DFT results

With TASK, we obtain for O vacancy with added H near the amorphous SiO2/amorphous InGaZnO4 interface (a-InGaZnO4 side of interface 1, d = 0.8 Å) (remark: one site in one model; the passivant doesn't stay bonded at the defect; includes a wider rearrangement of the stack; the same calculation in HSE06 missed its lab check) a Fermi level above the amorphous InGaZnO4 VBM at which charge states +3 and +1 have equal formation energy of 1.59 eV.
With hybrid DFT (HSE06), we obtain for Al on Ga's site with added F near the interface of amorphous Al2O3 on amorphous InGaZnO4 (2.2 Å into the amorphous InGaZnO4 from interface 1) (remark: one site in one model; an unsure charge correction; this method missed its lab check) a Fermi level above the amorphous InGaZnO4 VBM at which charge states +1 and -1 have equal formation energy of 1.08 eV.